Calculated properties

Within r2SCAN+rVV10, the reaction C (second layer) + Si (top layer) → C (top layer) + Si (second layer) (direct exchange between the top two layers; the two bonded atoms swap places directly, with no adatom or vacancy to help) on hydrogen-passivated silicon (001) surface with 2×1 periodicity (2.36 nm² slab cell) (remark: not checked against measurements) is found to have a reaction energy of -0.45 eV. the aqueous protolytic equilibrium [Cu(NH3)(H2O)4]²⁺ ⇄ [Cu(NH3)(OH)(H2O)3]⁺ + H⁺ was studied in ωB97M-V/SMD//B3LYP-D4 with no outer waters and a literature proton hydration energy (remark: this method missed its lab check; the method's mean absolute error on like measurements is 4.1 log units), where its dissociation constant (pKa, 25 °C) equals 3.9 and its standard Gibbs energy of reaction (ΔrG°) at 25 °C equals 22.5 kJ/mol. interstitial F at the coincidence interface of B20 CoSi(001) with O-terminated α-quartz SiO2(0001) (solute coverage 1 atom per 1.54 nm², 8:7 coincidence cell, 0° rotation, SiO2 strained 2.9% and 1.8%) was studied in r²SCAN (remark: this method missed its lab check; an idealized interface, with no sites tried inside the SiO2; the partner has distorted; may not be fully relaxed; the host has moments that may be an artifact; the interface was relaxed in a higher electronic state; the conductor would break within itself first; the fracture surfaces are metastable; the bare oxygen-rich face may have a lower form), where its Rice-Wang change in work of separation per solute atom, solute on the CoSi fracture surface (negative if embrittling) equals -1.00 eV and its shift in the work of separation per unit interface area due to segregation, for cleavage leaving the solute on CoSi equals -0.10 J m-2. The reaction HfCl4 → HfCl3* + Cl* (dissociative adsorption) on pristine Al(111) surface (1.10 nm² slab cell) was studied in transition-state theory on r2SCAN+rVV10 (remark: this method missed its lab check on barriers), where its log k (base 10, s⁻¹) referenced to the adsorbed state, T = 100 °C equals 7.8, its log k (base 10, s⁻¹) referenced to the adsorbed state, T = 200 °C equals 8.9, its log k (base 10, s⁻¹) referenced to the adsorbed state, T = 300 °C equals 9.6 and its log k (base 10, s⁻¹) referenced to the adsorbed state, T = 400 °C equals 10.1. atomic C adsorbed on Al/Ni-terminated NiAl(110) precovered with 8.5 CO per nm² (simulation cell of 0.94 nm² in the surface plane) was studied in rev-vdW-DF2 (remark: the surface itself rearranges), where its total net Bader charge summed over the adsorbate atoms equals -2.09 e, its work function change upon adsorption, ΔΦ equals -0.02 eV and its highest harmonic wavenumber of the adsorbate equals 617 cm-1. A pair made of a C dopant on a Si site and an As dopant on a Si site in quartz (silicon(IV) oxide) (P3221) (charge 0, spin 1/2, about C1 symmetry, nucleus: Si with 4 O at 1.61 to 1.62 Å, 3.18 Å from the atom with the most spin) was studied in r2SCAN on HSE06 geometries (remark: this charge is never the stable one; the isotropic part lacks core polarization), where its Fermi-contact hyperfine coupling a for silicon-29 equals -2.58 MHz and its axial spin-dipolar term b of the ²⁹Si A-tensor (A∥ = a_iso + 2b) equals -1.90 MHz. An O atom (bonded to 2 Ga and 1 Zn; 2.26 Å from the defect) at interstitial H (charge +1; as a hydroxyl; nearest metals Zn at 2.4 Å, In at 2.5 Å, Ga at 2.6 Å, Ga at 2.9 Å and In at 2.9 Å) in amorphous In-Ga-Zn oxide (In:Ga:Zn = 3:1:2) was studied in r²SCAN (remark: such values missed their lab check; a learned potential made the glass; includes a lasting rearrangement of the glass), where its C_Q(¹⁷O) equals 5.26 MHz and its EFG tensor asymmetry equals 0.11. A pair made of an O interstitial and an interstitial H atom in hafnium(IV) oxide (Pca21) (charge +1, at a 3-fold site of O, C1 symmetry, local vibrational mode: the 3rd highest of 4, a bend or wag of H across its bond to O) was studied in PBEsol at r2SCAN's lattice (remark: the structure may be metastable in r2SCAN), where its ω_harm equals 919 cm-1. Within rev-vdW-DF2, the band of the scissor of NH2 bonded to Si (3 modes per cell) at the reacting site after the step N-H* + Hf(MeCp)2Me(OMe) → N-Hf(MeCp)2(OMe)* + CH4 on (0001)-oriented β-Si3N4 with 6.0 NH2 and 6.0 NH surface species per nm² (lateral cell size 1.5 nm²) (remark: such values missed their lab check in r2SCAN+rVV10; the product may have lower forms) is found to have an ω_harm (intensity-weighted mean) of 1474 cm-1. The reaction O-H* + MoO2Br2 → O-MoO2Br* + HBr on amorphous Al2O3 with 7.2 OH per nm² (1.11 nm² cell, gas at 10 Pa) was studied in transition-state theory on ωB97M-V//r2SCAN+rVV10 (remark: r2SCAN+rVV10 missed its lab check on sticking probabilities; includes a surface proton's move; one patch of a glass that a learned potential made; other bonds change too; the slab has a lower form), where its log10 of the net turnover frequency in s⁻¹ at 150 °C, neglecting competing reactions equals 4.0, its log10 of the net turnover frequency in s⁻¹ at 250 °C, neglecting competing reactions equals 4.1, its log10 of the net turnover frequency in s⁻¹ at 350 °C, neglecting competing reactions equals 4.1 and its log10 of the net turnover frequency in s⁻¹ at 450 °C, neglecting competing reactions equals 4.0. Within HISS, a pair made of a substitutional Si dopant and a substitutional N dopant in diamond-cubic germanium (Fd-3m) (total magnetic moment 1 μB for q = 0 and 0 μB for q = -1) (remark: such values missed their lab check) is found to have a lattice relaxation energy in charge state 0, starting from the relaxed structure of charge state -1 of 0.37 eV, a SHR in charge state 0, from the geometry of charge state -1 of 24, an effective vibrational energy ħΩ of the charge 0 state along the 0/-1 configuration coordinate of 15 meV, a lattice relaxation energy in charge state -1, starting from the relaxed structure of charge state 0 of 0.34 eV, a SHR in charge state -1, from the geometry of charge state 0 of 22 and an effective vibrational energy ħΩ of the charge -1 state along the 0/-1 configuration coordinate of 16 meV. The reaction Ru(tmm)(CO)3 → Ru(tmm)(CO)2* + CO (Ru(tmm)(CO)3 = tricarbonyl(trimethylenemethane)ruthenium) at a full inhibitor layer of acetic acid (bound by AcOH + OH* → C2H3O2* + H2O; 5.6 per nm²), less one molecule per cell, on Cu2O(100) with 5.6 bridging OH/nm² (model of native copper oxide) (lateral cell area: 1.43 nm²) was studied in r2SCAN+rVV10, where its Bader net atomic charge of the reacting O at the saddle point equals -1.18 e, its Bader net atomic charge of the reacting Ru at the saddle point equals 0.89 e and its Bader net atomic charge of the reacting C at the saddle point equals 1.00 e. the gas-phase ion-pair formation e⁻ + MnMe(CO)2 → MnMe(CO)⁻ + CO⁺ + e⁻ was studied in PBE0-D3(BJ)//ωB97X-D3(BJ) (remark: not checked against measurements), where its Eth (thermochemical, 0 K) equals 14.06 eV. Within r²SCAN, a pair made of a Si vacancy and a substitutional As dopant in elemental silicon-I (total magnetic moment 1 μB for q = 0 and 0 μB for q = -1) (remark: the spin is unsure; a lower electronic state was found; such values missed their lab check) is found to have a 0 K emission peak width (FWHM) for capture of a VBM hole by the -1 charge state of 0.07 eV. Within r2SCAN+rVV10, a 5-atom Ru cluster on bare MgO(100) (lowest flat-lying form) (remark: the flat form isn't level) is found to have a shortest intracluster Ru–Ru distance of 2.20 angstrom, a shortest bond length to surface O of 2.09 angstrom, a Bader charge transfer from the cluster to the support (positive when the cluster loses electrons) of -0.63 e, a ms of the cluster (Hirshfeld, net) of 5.7 μB and a cluster–support adhesion energy, E_adh (gas-phase cluster fixed in the adsorbed geometry as reference, positive for binding) of 3.92 eV. the gas-phase reaction Pt(acac)2 → Pt(acac) + acac (acac: acetylacetonate) was studied in PBE0-D3(BJ) (remark: not checked against measurements), where its ΔHr(T = 298 K) equals 459.7 kJ/mol and its molar reaction entropy at 298 K, 1 bar equals 243 J/(mol K). Within HSE06 (partly with r2SCAN force constants) + T-matrix and Boltzmann transport, Fe on Ga's site in wurtzite GaN (P63mc) (charge +1, 4 unpaired electrons, no free-carrier scattering, averaged over directions) (remark: the same calculation in r2SCAN missed its lab check on dopants that give free carriers; the defect's scattering is probably a little low; leaves out scattering by the defect's spin or reorientation; from a small supercell, whose images affect the defect strongly) is found to have a κ_lat(300 K) at a defect concentration of 1×10¹⁷ cm⁻³ of 238 W/m·K, a phononic thermal conductivity at 300 K with 1 × 10¹⁸ defects per cubic centimeter of 237 W/m·K, a κph (T = 300 K, n_def = 1 × 10¹⁹ cm⁻³) of 223 W/m·K, a lattice thermal conductivity κL (300 K, 1e20 defects/cm³) of 153 W/m·K and a lattice thermal conductivity κL (300 K, 1e21 defects/cm³) of 59.2 W/m·K. Within ωB97M-V//ωB97X-D3(BJ), dissociative electron capture by gaseous MoF5 to give MoF4⁻ and atomic fluorine (remark: not checked against measurements) is found to have an Eth (thermochemical, 0 K) of 1.50 eV. An O atom (bonded to 2 Ga and 1 Zn at 1.85 to 2.22 Å) in low-density a-InGaZnO4 (ρ = 4.75 g/cm³) (non-defective cell, melt-quench realization 5) was studied in r2SCAN with semicore states (remark: such values missed their lab check; a learned potential made the glass), where its C_Q(¹⁷O) equals 6.04 MHz. Within CCSD(T)//ωB97X-D3(BJ), the gas-phase dissociation GeMe2(SiH3) → GeMe2 + SiH3 (remark: not checked against measurements; a structure keeps a stray imaginary mode) is found to have a bond strength (BDE, 0 K) of 1.91 eV. the reaction Ti(C6H6)2* → Ti(C6H6)* + C6H6* on Si-terminated C54-TiSi2(111) precovered with 17.6 Si per nm² (simulation cell of 1.82 nm² in the surface plane) was studied in r2SCAN+rVV10//rev-vdW-DF2 (remark: the same calculation in rev-vdW-DF2 missed its lab check on clean surfaces' barriers; the layer is metastable; DFT didn't follow the whole path), where its barrier height from the adsorbed reactant to the transition state equals 0.76 eV and its ETS relative to the gas-phase reactant equals -0.82 eV. Within B2GP-PLYP-D3(BJ)//ωB97X-D3(BJ), the reaction MnOCl(g) + e⁻ → MnCl⁺(g) + O⁻(g) + e⁻ (remark: not checked against measurements) is found to have an Eth (thermochemical, 0 K) of 10.25 eV. An unsupported (001) film with a thickness of 0.57 nm, made of tantalum monophosphide (I41md) (asymmetric slab of 4 atomic layers, Ta-terminated top surface) was studied in PBEsol on rescaled r2SCAN geometries (remark: this method missed its lab check on elements' work functions), where its mean work function φ (upper and lower surfaces) equals 4.76 eV. H_i near the a-HfO2/a-InGa3Zn2O8 interface (distance to interface 1 = 6.3 Å, in a-InGa3Zn2O8, CN(O) = 1 at q = +1, CN(Ga) = 1 and CN(Zn) = 1 at q = -1) was studied in TASK (remark: one site in one model; one charge is only metastable; the glass itself may hold the carrier; includes a wider rearrangement of the stack; not converged with the cell's size; the same calculation in HSE06 missed its lab check), where its ε(+1/-1) − E_VBM, a-InGa3Zn2O8 equals 2.93 eV.